Calculated properties

- monoclinic ordered Cd0.75Zn0.25Se in Pc: PET-OMAD-S+D3(BJ) (machine-learned potential) volume 25.7 Å³/atom